Simulation summary

We ran transition-state theory on RPBE with r2SCAN+rVV10's prefactor on Hf/Ta(110) (single adatom) (remark: the same calculation in r2SCAN+rVV10 missed its lab check on barriers) and found that its k_hop per path along the easiest direction (T = 25 °C) is 990000 s⁻¹, its k_hop per path along the easiest direction (T = 100 °C) is 1.8e+07 s⁻¹, its k_hop per path along the easiest direction (T = 250 °C) is 4.7e+08 s⁻¹ and its k_hop per path along the easiest direction (T = 400 °C) is 2.9e+09 s⁻¹. We ran non-spin-polarized r2SCAN+rVV10//rev-vdW-DF2 on the reaction CH3CH2CH3* → CH3CH2CH2* + H* on β-Mo2N(001) (remark: the same calculation in rev-vdW-DF2 missed its lab check; these minima needn't be the lowest) and found that its forward barrier height from the neighbouring reactant-side minimum to the transition state is 0.766 eV and its barrier of the reverse reaction from the nearest minimum on the product side of the transition state is 0.767 eV. We ran DD-PBE0 on HSE06 geometries on a zinc–vacancy defect pair (Zn_{In}–V_{In}) in c-indium oxide (charge -1, spin 1/2, on the In site with 6 O at a mean 2.18 Å and the In site with 6 O at a mean 2.19 Å, about C1 symmetry, nucleus: In with 6 O at 2.14 to 2.35 Å, 3.21 Å from the atom with the most spin) (remark: the isotropic part lacks core polarization) and found that its indium-115 isotropic HFC constant is -36.2 MHz and its axial hyperfine parameter b for indium-115 (with A∥ = a + 2b) is -0.63 MHz. When the reaction P=O + NH3 → P(NH2)-OH of one molecule with one P=O bond in BPSG with an atomic ratio B:P:Si = 3:2:14 (modeled as Si28B6P4O75) (at one 1.46 Å bond picked for a low product, with the attacked P bonded to 4 O, and the double bond's O to 1 P) is calculated with PBE0-D3(BJ) on r2SCAN+rVV10 geometries (remark: the same calculation in r2SCAN+rVV10 missed its lab check on reaction energies; the glass is a bond-switching model; other bonds change too), the ΔE_rxn (vs. free molecule + empty glass, negative = favourable) is -0.24 eV.